reaction Ru(C6H6)(chd)* → Ru(C6H6)* + chd* on Ru(10-15) precovered with 5.9 NH per nm², 1.69 nm² cell, chd: 1,3-cyclohexadiene by optB88-vdW//rev-vdW-DF2 (remark: the same calculation in rev-vdW-DF2 missed its lab check on clean surfaces' barriers; the barrier may be far too high, as the path may not begin at the reactant's lowest pose; the layer rearranges into a higher form than its reference, and a lower one may exist; the search may have missed a lower arrangement of the layer; DFT didn't follow the whole path; it binds differently on the clean surface) → ΔE<sub>a</sub>,app (covered − clean), with gas-phase reference states 2.56 eV